additional He atom in a-TiN, in one cell, at the highest saddle of the easiest endless path, with nearby atoms N 1.96, N 2.01, N 2.13, Ti 2.14, Ti 2.16, Ti 2.17 Å away | r2SCAN (remark: a learned potential made the glass) | lowest of three He normal-mode frequencies (imaginary), host fixed 415 cm⁻¹ | middle of the three He normal-mode frequencies in a rigid host 619 cm⁻¹ | He vib. freq. (highest of 3, fixed host) 873 cm⁻¹